Ce₇Y₂Pt₂Pa₂O₂₄ in #8 | r2SCAN meta-GGA | volume: 13.2 Å³/atom
Li7TaO6 in R3 | r2SCAN+rVV10 | volume: 9.1 Å³/atom
Ca3N26 in P-1 | r2SCAN meta-GGA | formation energy: -0.16 eV/atom
HgBe₇Te₈ in #156 | r2SCAN+rVV10 | net magnetic moment: 0.00 μB/atom
MgNiIn₄Al₄F₃₀ in #2 | r2SCAN+rVV10 | formation energy: -3.18 eV/atom
Ni₃InGa₂ in #191 | r2SCAN meta-GGA | net magnetic moment: 0.00 μB/atom
MgSnF₄ in #5 | r2SCAN+rVV10 | density: 4.44 g/cm³ | energy above competing phases: 42 meV/atom | cohesive energy: 4.57 eV/atom
Ba₆Ga₁₀Al₂O₂₃(O₂) in #5 | r2SCAN meta-GGA | depth of the self-trapped hole's level: 2.97 eV | hole self-trapping energy: 1.39 eV
Mg10Sb2Te7 in R-3m | HSE06 hybrid DFT | calculated least direct gap: 1.91 eV | calculated band gap with spin-orbit coupling: 0.70 eV
C15b YMgNi₄ | r2SCAN meta-GGA | bulk modulus: 134 GPa
ordered W₀.₇₅Mo₀.₂₅Se₂ in #187 | HSE06+D3 | calculated band gap: 1.17 eV
BaZnO₂ in #152 | r2SCAN meta-GGA | density: 5.79 g/cm³ | energy above competing phases: -11 meV/atom | cohesive energy: 4.54 eV/atom